Computed values

Al5CuCo2Ru2 [P4/mmm, tetragonal], (110)-oriented surface, thickness t = 8.4 Å; r2SCAN; average nearest-neighbour interatomic distance: 2.462 Å; film thickness (nucleus to nucleus): 6.624 Å; minimum nearest-neighbour distance: 2.366 Å